triclinic AlKLa<sub>4</sub>O<sub>20</sub>Ta<sub>4</sub>Ti (space group P-1, #2) by r2SCAN => energy of formation -3.35 eV per atom